Simulation summary

| Formula | Symmetry | Theory | Cell volume per atom [Å³ per atom] |
|---|---|---|---|
| AgCo2Te4 | Fd-3m | r²SCAN | 24 |
| Sr₂MnP₃O₁₁ | P2₁/c, #14 | r²SCAN+U | 13 |